DFT results

We ran r2SCAN on LiCa2CuN2 (P42/mnm) and found that its r2SCAN electronic dielectric constant is 6.70. When Ag2GaBSe4 (I-4) is calculated with HSE06, of the electrons alone, at long wavelengths, the birefringence magnitude is 0.054 and the index of refraction (n) is 2.690. We ran r2SCAN on In2TeS2 (I41md) and found that its optical permittivity ε_opt is 5.52. When MgCd2Te3 (Cc) is calculated with r2SCAN+rVV10 (remark: without LO-TO splitting), the highest optical phonon frequency at Γ is 259 cm-1.